At the r²SCAN level, Sr(BrO3)2 (Fdd2, #43) shows a theoretical lowest direct bandgap of 5.05 eV. At the r2SCAN+U level, RbNiFeF7 (Pc) shows a magnetic moment per atom of 0.00 μB/atom.